* In3Al3SiS8 in P222, element: In: r2SCAN avg. screening shift (In 3d5/2) 0.93 eV